First-principles data

PBEsol ΔSCF on r²SCAN+rVV10 geometries gives a surface Zr atom (bonded to 6 O, and to N of the adsorbate; 0.9 Å below the adsorbate-free surface's top heavy atom) beside intact adsorbed trisilylamine on bare monoclinic ZrO2(-111) (coverage 0.75 per nm²) (remark: its lab check passed, but had no case like this; at best metastable, as a reacted form is lower; less sure for a transition metal in a compound) a core-level Zr 3d5/2 binding-energy shift (relative to the substrate's own line) of -0.09 eV.